First-principles data

When ordered Mg₀.₇₅Zn₀.₂₅O (No. 221) ((001)-plane biaxial strain: -1.6%) is calculated with GGA-PBE, the density is 4.388 g/cm³, the mean distance to the nearest neighbour is 2.102 Å, the shortest distance from O to its first shell of neighbours is 2.102 Å, the longest distance from O to its first shell of neighbours is 2.165 Å and the strain normal to the (001) plane is 1.354 %.
We ran r2SCAN meta-GGA on Ti₂ScKO₆ (No. 38) and found that its density is 3.866 g/cm³, its mean distance to the nearest neighbour is 1.969 Å, its lattice constant a is 7.657 Å, its lattice constant b is 5.440 Å, its lattice constant c is 5.687 Å and its mean distance from the Ti site to its 6 nearest neighbours is 1.973 Å.
We ran GGA-PBEsol on V₂O₅ (No. 12) and found that its density is 3.447 g/cm³, its mean distance to the nearest neighbour is 1.696 Å, its lattice constant a is 11.53 Å, its lattice constant b is 3.547 Å, its lattice constant c is 4.287 Å and its β of the conventional cell is 90.44 °. In the lab, V2O5 (Pmmn) shows a density of 3.352 g/cm³ (295.75 K, pyknometry).
We ran GGA-PBEsol on AgHfSi₂ (No. 129) and found that its density is 8.758 g/cm³, its mean distance to the nearest neighbour is 2.680 Å, its lattice constant a is 3.758 Å, its lattice constant c is 9.197 Å and its mean distance from the Hf site to its 8 nearest neighbours is 2.759 Å.
When MgZnSi2O6 (R3) is calculated with GGA-PBEsol, the density is 4.493 g/cm³, the mean distance to the nearest neighbour is 1.818 Å, the lattice constant a is 4.755 Å, the lattice constant c is 13.70 Å and the mean distance from the Si site to its 6 nearest neighbours is 1.801 Å.
We ran GGA-PBEsol on BaIn2 (P4/nmm) (-1.5% uniaxial strain along [110]) and found that its density is 6.172 g/cm³.
We ran GGA-PBEsol on CaAg4PSb (R3m) and found that its density is 7.504 g/cm³, its mean distance to the nearest neighbour is 2.717 Å, its lattice constant a is 4.522 Å, its lattice constant c is 23.40 Å and its mean distance from the Ca site to its 14 nearest neighbours is 3.309 Å.
We ran GGA-PBE on SnHgLiSb₂ (No. 115) and found that its density is 5.990 g/cm³, its mean distance to the nearest neighbour is 2.952 Å, its lattice constant a is 4.980 Å, its lattice constant c is 6.368 Å and its mean distance from the Hg site to its 4 nearest neighbours is 2.936 Å.
When HfAl₂CaO₆ (No. 44) is calculated with GGA-PBEsol, the density is 6.175 g/cm³, the mean distance to the nearest neighbour is 1.936 Å, the lattice constant a is 5.212 Å, the lattice constant b is 7.406 Å, the lattice constant c is 5.135 Å and the mean distance from the Ca site to its 12 nearest neighbours is 2.634 Å.
We ran GGA-PBEsol on GaSrLiP₂ (No. 119) and found that its density is 3.923 g/cm³, its mean distance to the nearest neighbour is 2.599 Å, its lattice constant a is 3.885 Å, its lattice constant c is 12.69 Å and its mean distance from the Sr site to its 8 nearest neighbours is 3.226 Å.
When V₂TaZrSi₄ (No. 47) is calculated with GGA-PBEsol, the density is 6.899 g/cm³, the mean distance to the nearest neighbour is 2.537 Å, the lattice constant a is 3.476 Å, the lattice constant b is 4.468 Å, the lattice constant c is 7.537 Å and the mean distance from the Zr site to its 12 nearest neighbours is 2.795 Å.
We ran GGA-PBEsol on ScGaO₃ (No. 194) and found that its density is 4.669 g/cm³, its mean distance to the nearest neighbour is 2.035 Å, its lattice constant a is 3.304 Å, its lattice constant c is 12.24 Å and its mean distance from the Ga site to its 6 nearest neighbours is 2.119 Å.